DFT results

Within DFT (PBEsol), a (001) surface slab of As$_{2}$BaIr (about 11 Å thick (on the ordered crystal's own axes)) is found to have a WF of 3.40 eV.
Within HSE06 hybrid DFT, the orthorhombic BPd$_{2}$(001) surface (Pnnm) (4.7 Å film) is found to have a WF of 4.69 eV.
the trigonal NTaW(10$\bar{1}$0) surface (P31m) (4.5 Å film) was studied in optB88-vdW, where its WF equals 4.16 eV.
Within HSE06 hybrid DFT, the tetragonal MoTa$_{7}$(100) surface (I4/mmm) (6.9 Å film) is found to have a WF of 4.91 eV.
the tetragonal Pd$_{2}$Y$_{3}$(100) surface (P4/mbm) (11.5 Å film) was studied in r2SCAN meta-GGA, where its WF equals 3.32 eV.
the monoclinic Fe$_{2}$MnPt$_{8}$(100) surface (C2/m) (13.3 Å film) was studied in r2SCAN+rVV10, where its WF equals 4.62 eV.
Within r2SCAN+SOC, the tetragonal MgZn$_{4}$Zr$_{5}$(101) surface (P4/mmm) (13.0 Å film) is found to have a WF of 3.89 eV.
the AlHf$_{2}$N MAX phase(11$\bar{2}$0) surface (P6$_{3}$/mmc) (7.9 Å film) was studied in HSE06 hybrid DFT, where its WF equals 3.23 eV.
the tetragonal CSb$_{2}$Sc$_{2}$Y$_{2}$(100) surface (I4/mmm) (11.1 Å film) was studied in r2SCAN meta-GGA, where its WF equals 3.30 eV.
Within r2SCAN+rVV10, the tetragonal Al$_{3}$Ni$_{2}$Ru$_{3}$Ti$_{2}$(110) surface (P4mm) (6.4 Å film) is found to have a WF of 4.79 eV.
the tetragonal CdSn$_{4}$Te$_{5}$(110) surface (I4) (13.9 Å film) was studied in DFT-LDA, where its WF equals 4.50 eV.
the orthorhombic HfN$_{2}$Zr$_{3}$(010) surface (Amm2) (15.2 Å film) was studied in DFT (PBEsol), where its WF equals 3.36 eV.
A (010) surface slab of NbPd$_{2}$ (about 10 Å thick) was studied in DFT (PBEsol), where its WF equals 4.50 eV.
the orthorhombic CaN$_{3}$Ti$_{2}$(010) surface (Immm) (4.1 Å film) was studied in DFT (PBEsol), where its WF equals 2.38 eV.
Within TM, the orthorhombic Au$_{5}$Ca$_{6}$Pd(010) surface (Cmmm) (7.5 Å film) is found to have a WF of 2.97 eV.
Within DFT-LDA, the monoclinic In$_{3}$S$_{2}$Se$_{2}$(110) surface (C2/m) (3.7 Å film) is found to have a WF of 5.28 eV.
Within HSE06 hybrid DFT, a (10$\bar{1}$0) surface slab of InLa$_{3}$Ru (about 13 Å thick (on the ordered crystal's own axes), with Sc for the outermost La) is found to have a WF of 3.26 eV.
Within DFT (PBEsol), the tetragonal HfO$_{6}$Pb$_{2}$Ru(100) surface (I4/m) (8.5 Å film) is found to have a WF of 4.69 eV.
Within DFT (PBEsol), the orthorhombic MgPd$_{2}$(100) surface (Pnma) (10.9 Å film) is found to have a WF of 4.38 eV.
the tetragonal Cu$_{4}$PdY$_{5}$(110) surface (P4/mmm) (9.7 Å film) was studied in DFT (PBEsol), where its WF equals 3.25 eV.
Within vdW-DF2, the (10-10) surface of NiSn (P63/mmc) (13.6 Å film) is found to have a WF of 4.19 eV.
the tetragonal Al$_{3}$Ni$_{2}$Rh(101) surface (P4/mmm) (13.8 Å film) was studied in r2SCAN meta-GGA, where its WF equals 4.32 eV.
A (11$\bar{2}$0) surface slab of Ge$_{2}$Sn$_{2}$Sr (about 10 Å thick (on the ordered crystal's own axes), with Pb for the outermost Sn) was studied in r2SCAN meta-GGA, where its WF equals 3.73 eV.
Within DFT-LDA, a (11-20)-oriented surface of trigonal LiCeCu2P2 (P-3m1) (7.9-Å-thick slab) is found to have a WF of 3.57 eV.